Simulation summary

formula  method  remark  result
I-42d CuInSe2(110) on P-4m2 AlGaAs2(112) [zincblende (110)], fit 2  r2SCAN+rVV10 with dielectric-dependent hybrid r2SCAN band edges  not checked against measurements  barrier height for holes going from CuInSe2 to AlGaAs2 0.05 eV; barrier height for electrons going from AlGaAs2 to CuInSe2 -1.03 eV
F-43m SiC(110) on F-43m GaSb(110)  r2SCAN+rVV10 with HSE06 band edges  -  barrier height for holes going from SiC to GaSb -1.35 eV; barrier height for electrons going from GaSb to SiC 0.26 eV
Pa-3 RuTe2(111) on P63/mmc MoSe2(0001)  r2SCAN+rVV10 with HSE06 band edges  -  barrier height for holes going from RuTe2 to MoSe2 -0.49 eV; barrier height for electrons going from MoSe2 to RuTe2 -1.19 eV
P63/mmc BN(0001) on I4/mmm Ba2HfS4(101)  r2SCAN+rVV10 with HSE06 band edges  -  barrier height for holes going from BN to Ba2HfS4 -1.00 eV; barrier height for electrons going from Ba2HfS4 to BN 2.89 eV
cubic AgI(110)/tetragonal HgCdTe2(112) [zincblende (110)] heterointerface, coincidence cell 3  r2SCAN+rVV10 with HSE06 band edges  not checked against measurements  barrier height for holes going from AgI to HgCdTe2 -0.41 eV; barrier height for electrons going from HgCdTe2 to AgI 1.44 eV
cubic Gd2O3(110)/cubic Dy2O3(110) heterointerface  r2SCAN+rVV10 with HSE06 band edges  4f levels left out  barrier height for holes going from Gd2O3 to Dy2O3 0.06 eV; barrier height for electrons going from Dy2O3 to Gd2O3 -0.04 eV
TiO2(100) [P4_2/mnm]/trigonal CaMg2N2(0001) heterointerface  r2SCAN+rVV10 with HSE06 band edges  -  barrier height for holes going from TiO2 to CaMg2N2 -2.75 eV; barrier height for electrons going from CaMg2N2 to TiO2 -2.68 eV
F-43m ZnSe(110) on P-4m2 Si3Ge(112) [diamond structure (110)]  r2SCAN+rVV10 with dielectric-dependent hybrid r2SCAN band edges  not checked against measurements  barrier height for holes going from ZnSe to Si3Ge -1.49 eV; barrier height for electrons going from Si3Ge to ZnSe 0.45 eV